First-principles data

With HSE12s, we obtain for a (010) slab of niobium iron germanide (NbFeGe) in Pnma, #62 (thickness t = 9.5 Å) (remark: doubtful: it includes the strain energy of another functional's geometry) a surface energy of -1.53 J/m². Calculations on NpOI in P4/nmm with HSE06+D3(BJ) yield a net magnetic moment of 1.33 μB per atom.